crystal, space group, system, theory, remark, result
Ga2O3 in the amorphous phase, -, "O atom (bonded to 3 Ga; 2.72 Å from the defect) at interstitial H (charge +1; as a hydroxyl; nearest metals Ga at 2.4 Å, Ga at 2.5 Å, Ga at 2.8 Å, Ga at 3.0 Å and Ga at 3.1 Å)", r2SCAN, such values missed their lab check; a learned potential made the glass; includes a lasting rearrangement of the glass, quadrupole coupling C_Q of ¹⁷O 5.19 MHz; field-gradient asymmetry η 0.68
the reaction SiHCl3* → SiHCl2* + Cl* on Si/Ti-terminated Ti5Si3(0001), -, -, rev-vdW-DF2, not checked against measurements; the program warned about an electronic state, reaction energy (each species adsorbed separately) -1.95 eV
diamond cubic Si, -, "Au–Fe complex (Au(Si)–Fe(i)), charge -1, spin 2, about Cs symmetry, nucleus: Si with 4 Si at 2.33 to 2.43 Å and 1 Fe at 2.41 Å, 2.41 Å from the atom with the most spin, mean of 2 alike", HSE06, the ground state is unsure, net spin on the atom (in its Voronoi cell) 0.045 electrons; net s spin on the atom (in its PAW sphere) -0.002 electrons; net p spin on the atom (in its PAW sphere) 0.012 electrons; net d spin on the atom (in its PAW sphere) 0.005 electrons
"bare θ-TaN(0001), ending in Ta", -, "Si atom (in C2H6Si; bonded to 2 C, and to 3 Ta of the surface) of reacted SiMe3Cl (split into C2H6Si (on Ta), CH3 (on Ta) and Cl (on Ta)), at a coverage of 1.12/nm²", PBEsol ΔSCF on r²SCAN+rVV10 geometries, "its lab check passed, but had no case like this; the surface is metastable, as it has a lower form; other products may be lower", "core-level Si 2p3/2 binding energy (from the Fermi level, calibrated to one measured line) 99.49 eV"
gaseous W(CO)(PH3), -, name: carbonyl(phosphine)tungsten, binary-encounter-Bethe (BEB) theory on G0W0 levels//ωB97X-D3(BJ), not checked against measurements, total electron-impact ionization cross section at 50 eV 16.9 Å²; total electron-impact ionization cross section at 70 eV 17.1 Å²; total electron-impact ionization cross section at 100 eV 16.1 Å²; total electron-impact ionization cross section at 200 eV 12.3 Å²; total electron-impact ionization cross section at 500 eV 7.09 Å²; total electron-impact ionization cross section at 1000 eV 4.26 Å²
bare AlN (10-10) substrate, -, "surface Al atom (bonded to 3 N, and to N of the adsorbate; level with the adsorbate-free surface's top heavy atom) beside reacted SiH3(NMe2) (split into C2H8NSi (on Al and N) and H (on Al)), at a coverage of 1.08/nm²", PBEsol ΔSCF on r²SCAN+rVV10 geometries, "its lab check passed, but had no case like this; other products may be lower", core-level Al 2p3/2 binding-energy shift (relative to the substrate's own line) 0.22 eV
(2×1) Si0.5Ge0.5(100) with one hydrogen atom chemisorbed on each atom of the surface dimers, -, "etch step (*Ge)(*Si)(*SiH)GeH + H(g) → (*Si)(*SiH)GeH2 + *Ge• (H• breaking the Ge-Ge back bond), at a site with one Ge that starts bonded to H at 1.54, Si at 2.40, Si at 2.46 and Ge at 2.44 Å, whose 2.44 Å bond breaks, 1.22 nm² cell", HSE06-D3(BJ)//r²SCAN+rVV10, "its k-points omit Γ, so the gap may be too wide; one random arrangement of the alloy", "calculated gap of the thin slab with its surface states (before the step) 2.07 eV; highest occupied level of the slab (before the step, relative to vacuum) -5.26 eV; lowest unoccupied level of the slab (before the step, relative to vacuum) -3.19 eV; calculated gap of the thin slab with its surface states (with the products adsorbed) 1.06 eV"
amorphous ternary oxide containing indium and gallium in a mole ratio of 1 to 2, -, "O atom (bonded to 1 In and 2 Ga at 1.85 to 2.11 Å) (the lower in coupling of 2 such), quenched sample no. 5, free of defects", r2SCAN, such values missed their lab check; a learned potential made the glass, quadrupole coupling C_Q of ¹⁷O 5.50 MHz; field-gradient asymmetry η 0.19
the aqueous cleavage of the Si-O bond of Si(SiH3)3-OH (a cluster model of silicon) by F⁻, -, "3 further explicit waters, etchant at 1 mol/L, associative path", LC-ωPBE-D3(BJ)/SMD//B3LYP-D4, this method missed its lab check, Gibbs energy of the product complex relative to the separated reactants (25 °C) 91.6 kJ/mol
ZrN, Fm-3m, "Fe on Zr's site, rich limits set by the pure elements or spontaneous vacancies, ignoring other compounds", PBEsol on r²SCAN geometries, not checked against measurements, "solution energy (Zr-rich, Fe from bulk Fe) 3.67 eV; solution energy (N-rich, Fe from bulk Fe) 0.70 eV"
Ba-doped rock-salt SrO (2 Ba replacing Sr in 16 formula units), -, "one quasi-random cell, stress-free, space group Fmmm, pseudocubic axes a ≤ b ≤ c", LDA, the same calculation in r2SCAN+rVV10 missed its lab check, soft-mode frequency along a 178 cm-1; soft-mode frequency along b 178 cm-1; soft-mode frequency along c 174 cm-1; soft-mode share of the ionic permittivity along a 0.28; soft-mode share of the ionic permittivity along b 0.28; soft-mode share of the ionic permittivity along c 0.62
[Ge(C6H5O3)(OH)5]2- (solvent: water), -, "octahedral, singlet, ligand bound by 1 phenolic O; ligand, in any protonation state: maltolate", ωB97M-V/SMD//B3LYP-D4 with no outer waters, -, HOMO energy -8.122 eV; LUMO energy (may be a diffuse state) 0.870 eV; continuum solvation energy -915.2 kJ/mol; dipole moment (about the center of mass) 20.53 D
substitutional Zr on the B site (Zr_B) in freestanding monolayer h-BN, -, -, HSE06, -, most stable charge with Fermi level in mid gap 0.00 e; highest stable charge 1 e; lowest stable charge -1 e
the aqueous cleavage of the Ti-N bond of Ti(OH)3-NHTi(OH)3 (a cluster model of the oxidised surface of a nitride of Ti) by HCl, -, "3 further explicit waters, etchant at 1 mol/L, its parts already together, a path on which the metal first binds the new group", ωB97M-V/SMD//B3LYP-D4, "this method missed its lab check; the change with temperature is unreliable; rough, as its top isn't a saddle; the metal has fewer neighbors than in many solids, so may react far more easily than its film; the metal may hold too few waters; ωB97M-V's barriers on metals are below measured ones; forms with a further bridge, which can be much lower, were left out", "Gibbs energy barrier at 80 °C (largest rise from the reactants or any minimum reached first) 24.8 kJ/mol; log10 of the Eyring rate per bond in s⁻¹ (80 °C, 1 mol/L of preassociated etchant) 9.2"
amorphous HfO2 surface at a coverage of 6.7 OH per nm², -, "C atom (bonded to H and 2 C; one of 5 alike) of intact adsorbed PhSH, at a coverage of 0.84/nm²", PBEsol ΔSCF on r²SCAN+rVV10 geometries, "not checked against measurements; one small patch, and a learned potential made the glass", "core-level C 1s binding-energy shift (relative to C bonded to H and 2 C in gaseous PhSH, a mean over 5 such atoms) -0.75 eV"
third transition state in the aqueous cleavage of the Si-Si bond of Si(SiH3)F2-SiH3 (a cluster model of silicon) by F⁻, -, "2 further explicit waters, etchant at 1 mol/L, associative path; at this point: 2 H transfers", ωB97M-V/SMD//B3LYP-D4, -, intrinsic atomic orbital charge on the central Si 1.65 e; intrinsic atomic orbital charge on the leaving Si -0.19 e